{"compound": "a-InGaZnO4 obtained at a quenching rate of 270 K ps⁻¹", "system": "Ga atom (bonded to 4 O; 3.96 Å from the defect) at an O vacancy (charge 0; the missing O was bonded to 1 In, 2 Ga and 1 Zn; nearest metals In at 1.2 Å, Ga at 1.7 Å, Ga at 2.3 Å, Zn at 2.6 Å and In at 3.6 Å)", "method": "DFT-r2SCAN", "remark": "such values missed their lab check; a learned potential made the glass", "⁷¹Ga quadrupolar coupling constant C_Q [MHz]": 12.6, "quadrupole asymmetry parameter η": 0.47}
{"compound": "a-InGaZnO (In:Ga:Zn = 1:3:6)", "system": "Ga atom (bonded to 4 O at 1.79 to 1.89 Å), melt-quench model no. 2, without defects", "method": "DFT-r2SCAN", "remark": "such values missed their lab check; a learned potential made the glass", "⁷¹Ga quadrupolar coupling constant C_Q [MHz]": 20.3, "quadrupole asymmetry parameter η": 0.88}
{"compound": "amorphous InGaO_x (In/Ga = 3/1)", "system": "Ga atom (bonded to 5 O; 2.66 Å from the defect) at an O vacancy holding two H (charge +2; as one H on metal and a hydroxyl; the missing O was bonded to 1 In and 2 Ga; nearest metals In at 1.8 Å, Ga at 1.8 Å, Ga at 2.7 Å, Ga at 2.9 Å and Ga at 3.5 Å)", "method": "DFT-r2SCAN", "remark": "such values missed their lab check; a learned potential made the glass", "⁷¹Ga quadrupolar coupling constant C_Q [MHz]": 14.1, "quadrupole asymmetry parameter η": 0.79}
{"compound": "a-InGaZnO (In:Ga:Zn = 5:1:3)", "system": "Ga atom (bonded to 4 O; 2.93 Å from the defect) at an O vacancy (charge +2; the missing O was bonded to 1 In, 1 Ga and 2 Zn; nearest metals Zn at 2.0 Å, Zn at 2.3 Å, In at 2.6 Å, Ga at 2.9 Å and Ga at 3.2 Å)", "method": "DFT-r2SCAN", "remark": "such values missed their lab check; a learned potential made the glass; includes a lasting rearrangement of the glass", "⁷¹Ga quadrupolar coupling constant C_Q [MHz]": 18.0, "quadrupole asymmetry parameter η": 0.29}